structurally distorted (100)-oriented cubic TaN with a bare surface, surface Ta atom (bonded to 5 N, and to O of the adsorbate; 0.3 Å below the adsorbate-free surface's top heavy atom) beside reacted MoOCl4 (split into Cl4Mo (on N and Ta) and O (on Ta)), adsorbate coverage of 0.65 per nm² by PBEsol ΔSCF on r2SCAN+rVV10 geometries (remark: its lab check passed, but had no case like this; the thin slab distorts; the surface is metastable, as it has a lower form; the slab is probably too thin, so it may be 0.4 eV off; other products may be lower) -> ΔBE(Ta 4f7/2) vs. the substrate peak 0.63 eV